Calculated properties

TM gives orthorhombic zinc germanium nitride (Pna2$_1$) (uniaxially strained by +2.25% along [100], zero transverse strain) a calculated bandgap of 1.76 eV. Measurements on unstrained ZnGeN2 (orthorhombic, Pna21) find a band gap of 3.3 eV. MACE-MPA-0 (machine-learned potential) predicts that Pt$_2$MoTeSe$_5$ (Cm) (remark: doubtful: it relaxed to a cell whose proportions differ from the given one's by over 8%) has a volume of 24.6 Å³ per atom. r²SCAN predicts that La$_4$AuAg$_2$Ga (R-3m) has a lattice parameter a of 5.354 Å, a lattice constant c of 26.33 Å, a theoretical density of 7.910 g/cm3 and an average nearest-neighbor distance of 3.247 Å. GGA-PBEsol predicts that Ir2PtNi (P4/mmm) has a lowest ω$_{opt}$(Γ) (< 0 if imaginary) of 91.81 cm⁻¹. CHGNet 0.3.0+D3(BJ) (machine-learned potential) gives urea (CH4N2O) (P-421m) (at 6 GPa) a lowest ω$_{opt}$(Γ) (< 0 if imaginary) of -96.35 cm⁻¹. rSCAN gives SrScAgTe$_3$ (C2/m) a calculated bandgap of 0.46 eV. MACE-MPA-0 (machine-learned potential) predicts that Co$_4$Ni$_3$Al (P2/m) has a volume of 11.2 Å³ per atom. r²SCAN predicts that molybdenum trichloride (Pm-3m) has a theoretical density of 3.087 g/cm3, an average nearest-neighbor distance of 2.387 Å, a lattice parameter a of 4.774 Å and a mean Cl-site bond distance (CN = 2) of 2.387 Å. In experiments on MoCl3 (monoclinic), the density is 3.74 g/cm³ (298 K).